{"formula": "monoclinic Sr2SiS4", "sg": "P21/m", "case": "(10-1) slab, atoms: as cut", "xc": "r²SCAN", "semilocal ionisation energy [eV]": 4.07, "semilocal electron affinity [eV]": 0.66}
{"formula": "Cd4BeTe5", "sg": "I-4m2", "case": "(1110) surface", "xc": "r²SCAN+rVV10", "semilocal ionisation energy [eV]": 5.37, "semilocal electron affinity [eV]": 3.93}
{"formula": "hexagonal Sr3SbBO3", "sg": "P63/mmc", "case": "(10-12) slab", "xc": "r²SCAN+rVV10", "semilocal ionisation energy [eV]": 2.93, "semilocal electron affinity [eV]": 0.37}
{"formula": "triclinic CuTiF6 (copper(II) hexafluorotitanate)", "sg": "P-1", "case": "(010) slab", "xc": "r²SCAN+rVV10", "semilocal ionisation energy [eV]": 8.05, "semilocal electron affinity [eV]": 6.91}
{"formula": "CaBi2Ta2O9", "sg": "Cmc21", "case": "(011) surface", "xc": "r²SCAN+rVV10", "remark": "about 0.3 eV more on a face of like energy", "semilocal ionisation energy [eV]": 6.65, "semilocal electron affinity [eV]": 3.21}
{"formula": "rhombohedral lithium lutetium oxide (Li3LuO3)", "sg": "R-3", "case": "(10-10) slab", "xc": "r²SCAN", "remark": "about 1.4 eV more on a face of like energy", "semilocal ionisation energy [eV]": 4.43, "semilocal electron affinity [eV]": -0.65}
{"formula": "monoclinic calcium nickel oxide (Ca2Ni3O8)", "sg": "C2/m", "case": "(100) slab, atoms: as cut, against: InP", "xc": "r²SCAN+U+rVV10", "semilocal ionisation energy [eV]": 1.54, "semilocal electron affinity [eV]": 0.40, "barrier for electrons from InP without a hybrid [eV]": 3.92, "barrier for holes from InP without a hybrid [eV]": -3.83, "limiting barrier from InP without a hybrid [eV]": -3.83}
{"formula": "Ba(SeCN)2", "sg": "C2/c", "case": "(100) surface", "xc": "r²SCAN", "semilocal ionisation energy [eV]": 6.45, "semilocal electron affinity [eV]": 2.54}
{"formula": "orthorhombic Ga2MgGeN4", "sg": "Pmn21", "case": "(110) slab", "xc": "r²SCAN+rVV10", "semilocal ionisation energy [eV]": 5.52, "semilocal electron affinity [eV]": 2.71}
{"formula": "Ag2HgSnTe2Se2", "sg": "C2", "case": "(001) surface", "xc": "r²SCAN+rVV10", "semilocal ionisation energy [eV]": 5.05, "semilocal electron affinity [eV]": 4.91}
{"formula": "tetragonal ordered CdTe0.75Se0.25", "sg": "I-42m", "case": "(110) slab", "xc": "r²SCAN+rVV10", "semilocal ionisation energy [eV]": 5.63, "semilocal electron affinity [eV]": 4.56}
{"formula": "rhombohedral BaZr(BO3)2 (barium zirconium borate)", "sg": "R-3c", "case": "(01-18) slab", "xc": "r²SCAN", "semilocal ionisation energy [eV]": 6.49, "semilocal electron affinity [eV]": 1.63}
{"formula": "triclinic potassium tin telluride (K2SnTe3)", "sg": "P-1", "case": "(111) slab", "xc": "r²SCAN+rVV10", "remark": "about 0.8 eV less on a face of like energy", "semilocal ionisation energy [eV]": 4.69, "semilocal electron affinity [eV]": 4.07}
{"formula": "pyrochlore scandium pyrogermanate", "case": "(100) slab", "xc": "r²SCAN+rVV10", "semilocal ionisation energy [eV]": 6.78, "semilocal electron affinity [eV]": 2.51}
{"formula": "tetragonal In3AgP2Te2", "sg": "P-4m2", "case": "(114) slab", "xc": "r²SCAN+rVV10", "semilocal ionisation energy [eV]": 4.98, "semilocal electron affinity [eV]": 4.65}
{"formula": "TbBi2O4Br", "sg": "P4/mmm", "case": "(100) surface", "xc": "r²SCAN+rVV10", "remark": "4f levels left out", "semilocal ionisation energy [eV]": 5.30, "semilocal electron affinity [eV]": 3.59}
{"formula": "rhombohedral aluminium carbide", "case": "(11-20) slab", "xc": "r²SCAN+rVV10", "semilocal ionisation energy [eV]": 4.78, "semilocal electron affinity [eV]": 3.10}
{"formula": "trigonal barium magnesium phosphide (BaMg2P2)", "sg": "P-3m1", "case": "(11-20) slab", "xc": "r²SCAN+rVV10", "semilocal ionisation energy [eV]": 4.21, "semilocal electron affinity [eV]": 2.77}
{"formula": "orthorhombic barium strontium oxide (BaSr2O3)", "sg": "Immm", "case": "(001) slab", "xc": "r²SCAN+rVV10", "semilocal ionisation energy [eV]": 3.56, "semilocal electron affinity [eV]": 0.69}
{"formula": "rhombohedral ordered MgTe0.25Se0.5S0.25", "sg": "R3m", "case": "(01-18) slab", "xc": "r²SCAN+rVV10", "semilocal ionisation energy [eV]": 4.00, "semilocal electron affinity [eV]": 3.09}
{"formula": "tetragonal ZnAl2Te4 (zinc aluminum telluride)", "sg": "I-4", "case": "(102) slab, atoms: as cut, against: ZnTe", "xc": "r²SCAN+rVV10", "semilocal ionisation energy [eV]": 5.39, "semilocal electron affinity [eV]": 3.32}
{"formula": "orthorhombic hafnium zirconium nitride (Hf2ZrN4)", "sg": "Pnma", "case": "(201) slab", "xc": "r²SCAN+rVV10", "semilocal ionisation energy [eV]": 5.45, "semilocal electron affinity [eV]": 4.03}
{"formula": "rhombohedral thallium erbium telluride (TlErTe2)", "sg": "R-3m", "case": "(10-14) slab", "xc": "r²SCAN+rVV10", "remark": "4f levels left out", "semilocal ionisation energy [eV]": 4.02, "semilocal electron affinity [eV]": 3.27}
{"formula": "Zr3SiO8", "sg": "I-42m", "case": "(112) surface, against: GaAs", "xc": "r²SCAN", "remark": "from the mean of two faces 1.0 eV apart", "semilocal ionisation energy [eV]": 7.88, "semilocal electron affinity [eV]": 3.34}
{"formula": "rock-salt quicklime", "sg": "Fm-3m", "case": "(100) slab", "xc": "r²SCAN+rVV10", "semilocal ionisation energy [eV]": 4.42, "semilocal electron affinity [eV]": 0.26, "experiment": "CaO (Fm-3m): electron affinity = 0.8 eV (approximate)"}
{"formula": "tetragonal titanium tin oxide (TiSn2O6)", "sg": "P-421m", "case": "(110) slab", "xc": "r²SCAN+rVV10", "semilocal ionisation energy [eV]": 7.77, "semilocal electron affinity [eV]": 5.21}
{"formula": "Ca3VN3", "sg": "Cmcm", "case": "(001) surface, atoms: as cut", "xc": "r²SCAN", "semilocal ionisation energy [eV]": 3.37, "semilocal electron affinity [eV]": 2.31}
{"formula": "cubic cesium silver bismuth fluoride (Cs2AgBiF6)", "sg": "Fm-3m", "case": "(100) slab, against: InP", "xc": "r²SCAN+rVV10", "remark": "about 1.3 eV more on a face of like energy", "semilocal ionisation energy [eV]": 4.32, "semilocal electron affinity [eV]": 1.19}
{"formula": "orthorhombic barium vanadium oxide (Ba3VO6)", "sg": "Cmc21", "case": "(110) slab, atoms: as cut, against: InP", "xc": "r²SCAN", "remark": "from the mean of two faces 0.3 eV apart", "semilocal ionisation energy [eV]": 4.42, "semilocal electron affinity [eV]": 3.83, "barrier for electrons from InP without a hybrid [eV]": 0.51, "barrier for holes from InP without a hybrid [eV]": -0.95, "limiting barrier from InP without a hybrid [eV]": -0.95}
{"formula": "hexagonal gallium(II) sulfide", "case": "(0001) slab", "xc": "r²SCAN+D3", "semilocal ionisation energy [eV]": 5.79, "semilocal electron affinity [eV]": 3.89, "experiment": "GaS (P63/mmc): ionisation energy = 6.5 eV"}
{"formula": "chalcopyrite zinc silicon arsenide", "sg": "I-42d", "case": "(110) slab, against: water", "xc": "r²SCAN+rVV10", "semilocal ionisation energy [eV]": 5.20, "semilocal electron affinity [eV]": 3.84}
{"formula": "tetragonal spinel lithium zinc niobate", "sg": "P4322", "case": "(100) slab, atoms: as cut", "xc": "r²SCAN+rVV10", "semilocal ionisation energy [eV]": 7.18, "semilocal electron affinity [eV]": 3.76}